DFT results

compound & system & functional & remark & highest occupied level relative to vacuum on the atom side [eV] & ε_LUMO relative to E_vac on the atom's side [eV] \\
\hline
one Sn atom on free-standing monolayer 1T-ZrS2 with two S vacancies, one in each face and as close as they can be & where it lands, in a periodic sheet of 46 atoms & HSE06+rVV10 on r2SCAN+rVV10 geometries & the spin state depends on the k-mesh & -5.10 & -4.77 \\
one Na atom on free-standing monolayer InSe with one Se vacancy in the upper face & where it lands from above, in a periodic sheet of 63 atoms & HSE06+rVV10 on r2SCAN+rVV10 geometries & - & -4.33 & -3.65 \\
one Al atom on free-standing monolayer 1H-MoS2 with a vacancy of one Mo and three of its S neighbours (cut from the upper face) & where it lands from above, in a periodic sheet of 77 atoms & HSE06+rVV10 on r2SCAN+rVV10 geometries & - & -5.99 & -5.17 \\
In adatom on a free-standing 1H-MoSe2 monolayer containing a single top-layer Se vacancy & where it lands from above, in a periodic sheet of 80 atoms & HSE06+rVV10 on r2SCAN+rVV10 geometries & - & -5.39 & -4.23 \\
one Ir atom on free-standing monolayer 1H-MoTe2 with two Te vacancies, one in each face and as close as they can be & where it lands, in a periodic sheet of 61 atoms & HSE06+rVV10 on r2SCAN+rVV10 geometries & - & -5.27 & -4.24 \\
single Ca atom on freestanding h-BN monolayer with a 21.8° tilt grain boundary of pentagon-heptagon (5-7) pairs containing B-B bonds & where it lands from above, in a periodic sheet of 96 atoms & r2SCAN+rVV10 & the cell has a second, opposite boundary & -3.35 & -2.26 \\
isolated Mg atom on substrate-free 1H-MoSe2 single layer with two side-by-side through-thickness Se divacancies & where it lands, in a periodic sheet of 77 atoms & HSE06+rVV10 on r2SCAN+rVV10 geometries & - & -5.37 & -4.41 \\
single Rh atom on Se-deficient freestanding monolayer InSe, one Se atom removed from the top surface & where it lands from above, in a periodic sheet of 63 atoms & HSE06+rVV10 on r2SCAN+rVV10 geometries & - & -6.23 & -4.75 \\